| Compound | Space group | System | Functional | Result | experiment |
|---|---|---|---|---|---|
| GeTaTe4 | Cmc21, #36 | - | MS-PBEl | density of states within about 0.4 eV of the Fermi level 0.396 states/eV per atom | - |
| BGe3Nb5 | P63/mcm, #193 | Ge-site Sb (Sb_{Ge}), x_Sb = 16.7% | DFT-r2SCAN | density of states within about 0.4 eV of the Fermi level 0.502 states/eV per atom | - |
| Ba2YMoO6 | Fm-3m | Sn substituting for Mo, 1 in 4 | HISS | density of states within about 0.4 eV of the Fermi level 0.175 states/eV per atom | - |
| YRhGe | Pnma | - | r2SCAN+D3(BJ) | density of states within about 0.4 eV of the Fermi level 0.471 states/eV per atom | - |
| Ge2Hf2Pd | P4/mbm, #127 | - | BEEF-vdW | density of states within about 0.4 eV of the Fermi level 0.403 states/eV per atom | - |
| GaGeMn | P4/nmm, #129 | - | DFT-PBEsol | density of states within about 0.4 eV of the Fermi level 0.592 states/eV per atom; spin polarisation near the Fermi level -40.09 %; largest spin moment on one atom 1.772 μB | ordered moment = 1.66 μB (Cu2Sb type, for Mn, M(I) site) |
| Ga8RhSc2 | Cmmm, #65 | Sc-site Hf (Hf_{Sc}), sublattice concentration 1/6 | DFT-PBEsol | density of states within about 0.4 eV of the Fermi level 0.325 states/eV per atom | - |
| fluorite-type cobalt disilicide | - | - | TPSS | density of states within about 0.4 eV of the Fermi level 0.364 states/eV per atom | - |
| Nb2W2STe7 | P3m1 | - | rVV10 | density of states within about 0.4 eV of the Fermi level 0.526 states/eV per atom | - |
| Ir2VW | P4/mmm, #123 | - | DFT-r2SCAN | density of states within about 0.4 eV of the Fermi level 0.751 states/eV per atom | - |
| HfMgPd2 | P63/mmc, #194 | - | optB86b-vdW | density of states within about 0.4 eV of the Fermi level 0.594 states/eV per atom | - |
| Ag2La3Pt7 | C2/m, #12 | neutral vacant Pt site (Va_{Pt}) (7-fold site), 36-atom supercell | DFT-r2SCAN | density of states within about 0.4 eV of the Fermi level 0.517 states/eV per atom | - |
| BaYIn2 | P4/mmm | neutral In vacancy, 32-atom cell | HISS | density of states within about 0.4 eV of the Fermi level 0.514 states/eV per atom | - |
| GeNi2Sr | P63/mmc, #194 | Ni-site Ag (Ag_{Ni}), sublattice concentration 1/16 | DFT-HSE06 | density of states within about 0.4 eV of the Fermi level 0.414 states/eV per atom | - |
| Ti8GaC4 | I4/m | - | DFT-r2SCAN | density of states within about 0.4 eV of the Fermi level 0.555 states/eV per atom | - |
| Co4PtNi4 | I4/mmm | neutral Co vacancy, 27-atom cell | DFT-PBEsol | density of states within about 0.4 eV of the Fermi level 1.146 states/eV per atom; spin polarisation near the Fermi level -55.26 %; net spin moment of the cell 27.28 μB; largest spin moment on one atom 1.831 μB | - |
| Ba3CoC4 | P-1 | - | WC | density of states within about 0.4 eV of the Fermi level 0.492 states/eV per atom | - |
| Au5Cu4Ga2 | C2/m, #12 | - | DFT-HSE06 | density of states within about 0.4 eV of the Fermi level 0.230 states/eV per atom | - |
| Ge2BiInTe5 | P3m1 | neutral Te vacancy (site 4 of 5), 36-atom cell | r2SCAN+rVV10 | density of states within about 0.4 eV of the Fermi level 0.272 states/eV per atom | - |
| CMo6N3Ti2 | C2, #5 | - | HSEsol | density of states within about 0.4 eV of the Fermi level 0.353 states/eV per atom | - |
| CGe7Si5Sn3 | Cm, #8 | neutral vacant Si site (Va_{Si}) (site 3 of 5), 48-atom supercell | rSCAN | density of states within about 0.4 eV of the Fermi level 0.156 states/eV per atom | - |
| BiNi12Sn3 | P4/mmm, #123 | - | DFT (LDA) | density of states within about 0.4 eV of the Fermi level 0.616 states/eV per atom | - |
| Cu4La3O2P4 | I4/mmm, #139 | neutral Cu-on-P antisite defect (Cu_{P}) (4-fold site), 26-atom supercell | N12 | density of states within about 0.4 eV of the Fermi level 0.188 states/eV per atom | - |
| Mg7Sb | Fm-3m | Cd substituting for Mg (next to 12 Mg), 1 in 28 | DFT-r2SCAN | density of states within about 0.4 eV of the Fermi level 0.350 states/eV per atom | - |